First-principles data

Task: estimate the DFT-r2SCAN result for SiGe (P6₃/mmc).
Answer: density of states within about 0.2 eV of the Fermi level 0.337 states/eV per atom and energy relative to the P3m1 structure 443.8 meV/atom

Q: What does DFT-r2SCAN give for In₂Al₂S₅O (C2) (uniaxially strained by -2% along [100])?
A: The volume is 17.8 Å³/atom.